1. Ca2CuNiN2 (space group P4_2/mnm): r²SCAN crystallographic density Dx 4.28 g/cc, energy relative to competing phases 24 meV per atom, cohesive energy 4.40 eV/atom, density of states at the Fermi level 0.29 per eV per atom
2. BaLaScZrO6 (space group C2/m): r²SCAN crystallographic density Dx 6.02 g/cc, energy relative to competing phases 35 meV per atom, cohesive energy 6.95 eV/atom
3. CaZnAsP (space group C2/m): r²SCAN crystallographic density Dx 4.39 g/cc, energy relative to competing phases 62 meV per atom, cohesive energy 3.25 eV/atom, density of states at the Fermi level 0.01 per eV per atom
4. Fe5O6 (space group Cmc2_1): r2SCAN+U crystallographic density Dx 5.55 g/cc, energy relative to competing phases 59 meV per atom
5. BaMg2Ga2N4 (space group P4/m): r²SCAN crystallographic density Dx 5.27 g/cc, cohesive energy 4.16 eV/atom
6. SiSe (space group Cmcm): rev-vdW-DF2 crystallographic density Dx 4.26 g/cc, energy relative to competing phases 324 meV per atom, density of states at the Fermi level 0.04 per eV per atom
7. CdMn4S5 (space group I4/m): r²SCAN crystallographic density Dx 4.56 g/cc, energy relative to competing phases 68 meV per atom, cohesive energy 3.87 eV/atom
8. LiRuPdSb (space group P4/nmm): r²SCAN crystallographic density Dx 9.30 g/cc, cohesive energy 4.05 eV/atom, density of states at the Fermi level 0.232 per eV per atom
9. CaGa2O4 (space group Pna2_1): r²SCAN crystallographic density Dx 4.44 g/cc, energy relative to competing phases -2 meV per atom, cohesive energy 5.19 eV/atom
10. Ba4MgSnNb2O12 (space group R-3m): r²SCAN crystallographic density Dx 6.43 g/cc, energy relative to competing phases -6 meV per atom, cohesive energy 6.04 eV/atom
11. K6AlVO6 (space group Cm): r2SCAN+U crystallographic density Dx 2.75 g/cc, energy relative to competing phases 91 meV per atom
12. Be2B2O5 (space group C2): r²SCAN crystallographic density Dx 3.12 g/cc, energy relative to competing phases 64 meV per atom, cohesive energy 6.50 eV/atom
13. HfTeS (space group P2/m): r2SCAN+rVV10 crystallographic density Dx 6.95 g/cc, energy relative to competing phases 10 meV per atom, cohesive energy 5.48 eV/atom, density of states at the Fermi level 0.05 per eV per atom
14. CsTlSn2S3 (space group C2): r2SCAN+rVV10 crystallographic density Dx 5.16 g/cc, energy relative to competing phases 28 meV per atom, cohesive energy 3.47 eV/atom
15. Ti2NiB2 (space group Cmmm): r²SCAN crystallographic density Dx 5.59 g/cc, energy relative to competing phases 24 meV per atom, cohesive energy 6.09 eV/atom, density of states at the Fermi level 0.55 per eV per atom
16. TaSe2 (space group R-3m): rev-vdW-DF2 crystallographic density Dx 8.42 g/cc, energy relative to competing phases 27 meV per atom, density of states at the Fermi level 0.56 per eV per atom; vs expt.: density 8.593 g/cm³ (CdCl2 type, powder, X-ray density)
17. SrFeP2O7 (space group P21/c): r2SCAN+U crystallographic density Dx 3.73 g/cc, energy relative to competing phases -6 meV per atom
18. CaHfTeO6 (space group P312): r²SCAN crystallographic density Dx 6.00 g/cc, energy relative to competing phases 32 meV per atom, cohesive energy 5.63 eV/atom
19. Zn4GeAs2S3 (space group I-4m2): r²SCAN crystallographic density Dx 4.64 g/cc, energy relative to competing phases 26 meV per atom, cohesive energy 3.09 eV/atom
20. Zr6Al2N (space group Fm-3m): r²SCAN crystallographic density Dx 5.86 g/cc, energy relative to competing phases 107 meV per atom, cohesive energy 5.76 eV/atom, density of states at the Fermi level 0.89 per eV per atom
21. VCr2SiB5 (space group Pmm2): r²SCAN crystallographic density Dx 4.86 g/cc, energy relative to competing phases 119 meV per atom, cohesive energy 5.59 eV/atom, density of states at the Fermi level 0.42 per eV per atom
22. Li4CuAgSb2 (space group Pmma): r2SCAN+rVV10 crystallographic density Dx 4.87 g/cc, energy relative to competing phases 33 meV per atom, cohesive energy 2.88 eV/atom, density of states at the Fermi level 0.07 per eV per atom
23. YSc6Se8 (space group Fm-3m): GGA-PBEsol crystallographic density Dx 5.24 g/cc, energy relative to competing phases 21 meV per atom, density of states at the Fermi level 0.45 per eV per atom
24. Mo4P3Te2 (space group R3m): r2SCAN+D4 crystallographic density Dx 7.58 g/cc, energy relative to competing phases 48 meV per atom, density of states at the Fermi level 0.28 per eV per atom
25. TiO2 (space group C2/m): r²SCAN crystallographic density Dx 3.40 g/cc, energy relative to competing phases 25 meV per atom, cohesive energy 6.76 eV/atom; vs expt.: TiO2 (phase not stated): cohesive energy 436 kcal/mol (298 K); TiO2 (rutile, P42/mnm): density 4.26 g/cm³ (specific gravity)
26. Sr20La7O26 (space group Fm-3m): r²SCAN crystallographic density Dx 5.60 g/cc, cohesive energy 5.48 eV/atom, density of states at the Fermi level 0.136 per eV per atom
27. Fe7Ru2Si9 (space group P-3m1): r²SCAN crystallographic density Dx 7.29 g/cc, energy relative to competing phases 40 meV per atom, cohesive energy 5.17 eV/atom, density of states at the Fermi level 0.11 per eV per atom
28. NdHfSi4C2N5 (space group Cc): r²SCAN crystallographic density Dx 5.90 g/cc, energy relative to competing phases 43 meV per atom
29. YInN2 (space group R-3m): r2SCAN+rVV10 crystallographic density Dx 7.13 g/cc, energy relative to competing phases 64 meV per atom, cohesive energy 5.17 eV/atom
30. BaY2Be2As4 (space group R-3m): r2SCAN+rVV10 crystallographic density Dx 5.13 g/cc, energy relative to competing phases 165 meV per atom, cohesive energy 4.53 eV/atom
31. V2Fe4GeSi (space group P4/mmm): r²SCAN crystallographic density Dx 7.68 g/cc, energy relative to competing phases 36 meV per atom, cohesive energy 4.82 eV/atom, density of states at the Fermi level 0.35 per eV per atom
32. Li3Pt4Al (space group Im-3m): r²SCAN crystallographic density Dx 13.34 g/cc, cohesive energy 4.67 eV/atom, density of states at the Fermi level 0.30 per eV per atom